compound; symmetry; case; functional; result
Na₃PtSc₃O₈; R3̄m; -; r2SCAN shifted to the HSE06 gap; "static refractive index n(0) 1.94; ε_inf 3.78; n(589 nm) 1.99; static electronic birefringence 0.169; Δn at 589 nm 0.186; Abbe number 31"
K2Sc2Sb2O; I4/mmm; -; r2SCAN+rVV10; "K 3p PDOS per atom integrated over occupied states 6.0; K 3p-band center vs. EF (occupied states) -14.54 eV; Sc 3d PDOS per atom integrated over occupied states 1.6; Sc 3d-band center vs. EF (occupied states) -2.58 eV; Sb 5s PDOS per atom integrated over occupied states 1.7; Sb 5s-band center vs. EF (occupied states) -8.65 eV"
Cu₆Zn₃Ga; P2₁/m; -; r²SCAN; "44 component of the elastic stiffness tensor in Voigt notation 70.0 GPa; 55 component of the elastic stiffness tensor in Voigt notation 35.7 GPa; 66 component of the elastic stiffness tensor in Voigt notation 83.2 GPa; 15 component of the elastic stiffness tensor in Voigt notation -35.7 GPa; 25 component of the elastic stiffness tensor in Voigt notation 7.1 GPa; 35 component of the elastic stiffness tensor in Voigt notation 30.9 GPa"
Zr₆Al₂P; P6̄2m; -; r²SCAN; "plasma frequency 2.91 eV; √⟨v_F²⟩ 2.91 ×10⁵ m/s; resistivity–mean free path product (ρλ) 18.3 ×10⁻¹⁶ Ω m²; lowest plasma frequency ωp 2.02 eV; largest intraband plasma frequency 4.14 eV; product of bulk resistivity and mean free path (ρ0λ) along the optimal axis 9.83 ×10⁻¹⁶ Ω m²"
K₂CoCl₂F₂; C2/m; -; r2SCAN+U; Curie-Weiss temperature θCW 7.3 K
Sc₃CuSi₂; Pnma; -; r²SCAN; electronic density of states at the Fermi level N(EF) 0.58 per eV per atom
CdAl₄O₇; C2/c; -; r2SCAN + SOC; "spin splitting of the valence band 0.00 meV; α (VB spin splitting) 0.00 eV Å; magnitude of the conduction-band spin splitting 0.00 meV; k-linear conduction-band spin-splitting coefficient 0.00 eV Å"
Ca(O₂)Br; C2/m; -; r²SCAN; "m*_DOS (electrons) 4.6 mₑ; effective density of states at the conduction band edge at 300 K 2.5e+20 cm^-3; energy separation to the next conduction band 4.53 eV; effective mass (holes) 2.3 mₑ; valence band DOS mass 8.5 mₑ; VB effective density of states at 300 K 6.3e+20 cm^-3"
SrLaRh₂N₂; P4̄m2; -; r²SCAN; "plasma frequency 4.69 eV; √⟨v_F²⟩ 6.86 ×10⁵ m/s; resistivity–mean free path product (ρλ) 15.6 ×10⁻¹⁶ Ω m²; lowest plasma frequency ωp 1.00 eV; largest intraband plasma frequency 5.70 eV; product of bulk resistivity and mean free path (ρ0λ) along the optimal axis 10.6 ×10⁻¹⁶ Ω m²"
Ti₂RuIr; P4/mmm; 193Ir Mössbauer spectroscopy; r²SCAN; Ir isomer shift relative to Ir metal 1.40 mm/s
VMnNi₆; P4/mmm; -; r²SCAN; cell volume per atom 11 Å³ per atom
MgAg₂Zn₁₀; Fmmm; -; r²SCAN; "unscreened Drude plasma frequency ħω_p 6.31 eV; smallest eigenvalue of the unscreened plasma frequency tensor 5.62 eV; lowest bulk plasmon energy 10.72 eV; plasmonic quality factor −ε1/ε2 at 633 nm 1.1; solar-weighted absorptance of an optically thick sample 20 %; T_lum (film thickness 10 nm) 15 %"